r2SCAN gives Ti6Ga2C (P-62m, #189) a states at the Fermi level per eV per atom of its element (Ti 3d) of 0.72, a states at the Fermi level per eV per atom of its element (Ga 4s) of 0.008, a states at the Fermi level per eV per atom of its element (Ga 4p) of 0.14 and a states at the Fermi level per eV per atom of its element (C 2p) of 0.027.

r2SCAN gives Ir3Te4Se2 (C2/m, #12) an absorption of a small sphere in water (400 to 700 nm) of 8.4 μm²/μm³ and an absorption of a small sphere in water (700 to 1350 nm) of 3.0 μm²/μm³.